Simulation summary

At the r2SCAN on r2SCAN+rVV10 geometries level, a Cl atom (bonded to W) of intact adsorbed WCl5 on bare cubic TaN(100), distorted (coverage 0.65 per nm²) (remark: the thin slab distorts; the surface is metastable, as it has a lower form) shows an atoms-in-molecules (AIM) charge on Cl in the ground state of -0.61 e, a Q_Bader of Cl (final state, incl. core-hole charge) of 0.02 e and a change in adsorbate Bader electron population from the ground state to the core-hole state (overestimates electron transfer) of 0.76.
At the r2SCAN on HSE06 geometries level, S on O's site next to Ti on Hf's site in monoclinic HfO2 [P21/c] (charge -1, spin 1/2, on the O site with 3 Hf at a mean 2.08 Å, about C1 symmetry, nucleus: S with 1 Ti at 2.31 Å and 2 Hf at 2.40 to 2.49 Å, part of the defect, 2.31 Å from the atom with the most spin) shows a ³³S quadrupolar coupling constant C_Q of -4.44 MHz and a net spin within the atom's Voronoi cell of 0.015 electrons.
According to RPBE ΔSCF on r2SCAN+rVV10 geometries, an O atom (bonded to H and O, and to Co of the surface) of intact adsorbed H2O2 on clean Co(0001) surface (at a coverage of 1.19/nm²) (remark: at best metastable, as a reacted form is lower) has an O 1s core-level binding energy (CLBE, Fermi-level reference, aligned to one measured peak) of 532.79 eV.
According to DD-PBE0 on HSE06 geometries, La on Hf's site next to Si on Hf's site in HfSiO4 [I41/amd] (charge -2, spin 1/2, about C1 symmetry, nucleus: O with 2 Si at 1.64 to 1.77 Å and 1 La at 2.41 Å, 1.77 Å from the atom with the most spin) has an isotropic ¹⁷O hyperfine constant A_iso of -46.2 MHz, an anisotropic part b of the ¹⁷O hyperfine interaction (A∥ = a_iso + 2b) of -9.01 MHz, a ¹⁷O quadrupolar coupling constant C_Q of -5.06 MHz and a net spin within the atom's Voronoi cell of 0.055 electrons.
At the hybrid DFT (HSE06) level, substitutional yttrium on the zirconium site paired with substitutional yttrium on the zirconium site in hafnium zirconium oxide HfZrO4 [Pc] (polar orthorhombic phase, Hf and Zr in alternate (001) planes, charge -1, spin 1/2, about C1 symmetry, nucleus: Zr with 7 O at 1.98 to 2.27 Å, 3.09 Å from the atom with the most spin) (remark: this charge is never the stable one; the isotropic part is numerically unsure by about 3 MHz; the isotropic part lacks core polarization) shows a smallest-magnitude principal value of the ⁹¹Zr hyperfine tensor of 2.30 MHz, an A(⁹¹Zr) principal value (middle in magnitude) of 2.91 MHz and a zirconium-91 principal hyperfine coupling (largest in magnitude) of 3.09 MHz.
According to hybrid DFT (HSE06), N_O near the a-Al2O3/a-InGa3Zn2O8 interface (z = 5.2 Å into a-Al2O3 (z = 0 at interface 1), bonding neighbors: 4 Al) (remark: one site in one model; a metastable level; includes a wider rearrangement of the stack; not converged with the cell's size; this method missed its lab check) has a (+4/+3) charge transition level above the VBM of amorphous Al2O3 of 0.71 eV, a CTL (+4/+3) depth below the a-Al2O3 CBM of 4.73 eV, a (+2/+1) charge transition level above the VBM of amorphous InGa3Zn2O8 of 1.67 eV, a CTL (+2/+1) depth below the a-InGa3Zn2O8 CBM of 1.19 eV, a (+2/+1) charge transition level above the VBM of amorphous Al2O3 of 1.31 eV and a CTL (+2/+1) depth below the a-Al2O3 CBM of 4.12 eV.
At the harmonic transition-state theory on r2SCAN+rVV10//rev-vdW-DF2 level, the breakup of surface-bound SiCl2I into an adsorbed SiClI fragment and one chlorine adatom on the scandium/silicon-terminated (010) face of ScSi (c the shortest axis, b the longest) (remark: the same calculation in rev-vdW-DF2 missed its lab check on barriers) shows a log10 of the rate constant of the forward reaction in s⁻¹ at 200 °C of 11.2, a log10 of the rate constant of the forward reaction in s⁻¹ at 300 °C of 11.5, a log10 of the rate constant of the forward reaction in s⁻¹ at 400 °C of 11.7 and a log₁₀(k_−1/s⁻¹), reverse step, per site with θ = 1 for each reacting adsorbate, T = 300 °C of 2.6.
According to r2SCAN ΔSCF on r2SCAN+rVV10 geometries, a C atom (bonded to H and 2 C; one of 3 alike) of intact adsorbed pyridine on a-Si3N4 terminated by F (4.3 nm⁻²) and NH (4.3 nm⁻²) (at a coverage of 0.86/nm²) (remark: not checked against measurements; one small patch, and a learned potential made the glass; the surface is metastable, as it has a lower form; less sure, as electrons probably drifted into a level that the hole pulls down) has a C 1s core-level shift relative to C bonded to H and 2 C in gas-phase pyridine, averaged over 3 such atoms of 0.39 eV and a final-state (screening) part of the C 1s shift (relative to C bonded to H and 2 C in gaseous pyridine, a mean over 3 such atoms) of -1.22 eV.
At the G0W0@ωB97X-D3(BJ)//ωB97X-D3(BJ) level, gaseous RuH(hfac)(CO)2 (name: dicarbonyl(hexafluoroacetylacetonato)hydridoruthenium) (remark: not checked against measurements) shows an ionization energy of occupied level 13, counted from the highest, degenerate levels grouped of 16.0 eV, an ionization energy of occupied level 14, counted from the highest, degenerate levels grouped of 16.1 eV, an ionization energy of occupied level 15, counted from the highest, degenerate levels grouped of 16.3 eV, an ionization energy of occupied level 16, counted from the highest, degenerate levels grouped of 16.4 eV, an ionization energy of occupied level 17, counted from the highest, degenerate levels grouped of 16.8 eV and an ionization energy of occupied level 18, counted from the highest, degenerate levels grouped of 17.0 eV.
According to hybrid DFT (HSE06), a three-Ga-backed As dangling-bond trap near the HfO2-on-GaAs(110) interface (1.2 Å into the GaAs from interface 2, the lower (110) face of GaAs against HfO2, total charge 0, reaction: As• + H2O → As-OH + H) (remark: one path at one site in one model; the released atom ends up bonded, not free; an end point may not be fully relaxed; the end is hardly a minimum; the climb out of an intermediate well exceeds this barrier; more than one step, with one saddle converged; not checked against measurements) has an activation energy of the reverse reaction of 0.01 eV.
At the r2SCAN ΔSCF on r2SCAN+rVV10 geometries level, a surface Ge atom (bonded to H, Si and Ge, and to C of the adsorbate; 1.4 Å below the adsorbate-free surface's top heavy atom) beside reacted hexafluoroacetylacetone (enol) (inserted into a surface Ge-Si bond) on Si0.5Ge0.5(100), with OH on each dimer's Si and H on its Ge, on alternate sides of the row (coverage 0.82 per nm²) (remark: its lab check passed, but had no case like this; one random arrangement of the alloy; a 3p hole stands in for the 3d one; other products may be lower) shows a binding energy E_b of the germanium 3d5/2 level with respect to the vacuum level of the surface without adsorbates (calibrated to one measured line) of 34.01 eV, a ΔE_B(Ge 3d5/2) relative to the substrate line of 0.69 eV, a ΔBE_initial(Ge 3d5/2) vs. substrate peak of 0.37 eV and a core-hole screening contribution to the Ge 3d5/2 BE shift relative to the substrate signal of 0.32 eV.
According to DFT (r2SCAN), the (110) surface of VAl3 [I4/mmm] (D022 structure, 15.9 Å slab, relaxed in the 1×1 cell, cut between atomic planes 1.32 Å apart, with Al outermost on one side and V and Al on the other, on the side cut with V and Al outermost, for the outermost Al atom) (remark: r2SCAN probably overstates the clean faces' magnetism) has an outward relaxation relative to the bulk-terminated position of 0.16 Å, a magnitude of the lateral shift from the unrelaxed bulk position of 0.00 Å, a Bader effective charge Q of -0.03 e, a minimum Al-V distance of 2.657 Å and a magnetic moment on the atom of 0.04 μB.
According to hybrid DFT (HSE06), substitutional copper on the silicon site in 3C-SiC [F-43m] (3C polytype, -1 charge state, S = 1, approximately C_3v symmetry) has a total net spin on carbon atoms of 1.29 electrons, a total net spin on copper atoms of 0.59 electrons and a total net spin on silicon atoms of 0.11 electrons.
According to LAK with a full core hole on r2SCAN geometries, an O atom (neighbours Zn at 1.87 Å (which has 4 O), Ga at 1.88 Å (5 O), Zn at 1.95 Å (4 O)) in amorphous Ga-Zn-O with Ga:Zn = 2:1 (quenched structure 8, no defects, broadening of 1 eV, energy axis shifted so the ZnO peak matches experiment) (remark: such values missed their lab check; a learned potential made the glass) has an O K-edge absorption onset at a cross section of 0.25 Mb of 531.87 eV, an O K-edge absorption centroid position in the 528–548 eV window of 538.83 eV, an energy of the 1st of 3 peaks in the oxygen K-edge X-ray absorption spectrum of 534.9 eV, an O K-edge NEXAFS peak energy (2nd peak out of 3) of 542.3 eV and an O K-edge absorption peak energy (3rd of 3 peaks) of 547.1 eV.
At the harmonic transition-state theory on RPBE//rev-vdW-DF2 level, acac* + N2H4* → Hacac* + NH2NH* on Pt(111) (Hacac: acetylacetone (enol), acac: acetylacetonate) (remark: a lower minimum lies just before the saddle) shows a common logarithm of the rate constant of the forward reaction in s⁻¹ per site, at 200 °C and unit coverages of 8.2, a common logarithm of the rate constant of the forward reaction in s⁻¹ per site, at 300 °C and unit coverages of 8.7 and a common logarithm of the rate constant of the forward reaction in s⁻¹ per site, at 400 °C and unit coverages of 9.2.
According to LAK on r2SCAN geometries, a Ga atom (bonded to 4 O; 2.61 Å from the defect) at interstitial H (charge -1; as H on metal; nearest metals Ga at 1.8 Å, In at 2.1 Å, Ga at 2.5 Å, Zn at 2.6 Å and Ga at 2.6 Å) in non-crystalline In–Ga–Zn oxide with [In]:[Ga]:[Zn] = 1:3:2 (remark: such values missed their lab check; a learned potential made the glass; usually not the lowest form at this charge; the sign means little, as η is near 1) has a ⁷¹Ga NMR quadrupolar coupling parameter C_Q of 12.5 MHz.